According to DFT-PBEsol, a neutral Br interstitial in NaSrLaBr6 (P3) (27-atom cell) has a total spin moment per cell of 1 μB and a largest atomic spin magnetic moment of 0.471 μB.

According to DFT-r2SCAN, a neutral Ga-on-Te antisite in ZnInGaSe3Te (P1) (35-atom cell, from the pure elements) has a defect formation enthalpy ΔH$_f$ of 2.26 eV.

At the LAK level, triclinic InCdRbI$_5$Br (P1, No. 1) (remark: doubtful: it includes the strain energy of another functional's geometry) shows a ΔH$_f$ of -1.14 eV/atom.

According to DFT-r2SCAN, tetragonal WGeSi (I4mm, No. 107) has an electronic DOS in a window of about ±0.4 eV centered on the Fermi energy of 0.162 states/eV per atom.

At the r2SCAN+D3(BJ) level, a N-for-O substitution (N$_{O}$) in cubic W$_4$BaO$_{12}$ (Im-3m, No. 229) (1/24 substitution) (remark: doubtful) shows a substitutional energy of 3.57 eV.

According to PBE0, monoclinic Pb$_2$Cs$_2$STe$_2$ (C2/m, No. 12) has a theoretical largest gap near E$_F$ of 1.948 eV and a theoretical energy separation between the highest filled and lowest empty states of 1.948 eV.

According to DFT-r2SCAN, the (100) surface of Co2PtNi3Al6 (P2/m) (6.1 Å film) has an average nearest-neighbour interatomic distance of 2.473 Å, a separation of the film's two opposite outermost atomic planes of 4.438 Å and a smallest interatomic separation of 2.430 Å.

At the HSE12s level, the (10-10) surface of rhombohedral Hf$_3$N (R-3c, No. 167) (slab thickness = 8.0 Å) shows a theoretical energy gap of 0.00 eV.

At the DFT-r2SCAN level, a neutral vacancy on the Mg sublattice (V$_{Mg}$) (site 2 of 3) in tetragonal Sc$_4$Mg$_5$Ca (P4/mmm, No. 123) (40-atom supercell) shows an electronic DOS in a window of about ±0.4 eV centered on the Fermi energy of 1.001 states/eV per atom.

At the HISS+SOC level, trigonal Cs$_2$SiH$_6$ (P-3m1, No. 164) shows a m$_e$* of 0.41 m_e.

According to r2SCAN+D3(BJ)+SOC, a neutral vacancy on the Nb sublattice (V$_{Nb}$) (site 1 of 8) in monoclinic Nb$_4$AsP$_3$ (Cm, No. 8) (32-atom supercell) has an electronic DOS in a window of about ±0.4 eV centered on the Fermi energy of 0.434 states/eV per atom.

According to DFT-PBEsol, monoclinic Ga$_3$PAsSb (Cm, No. 8) has a ΔH$_f$ of -0.22 eV/atom.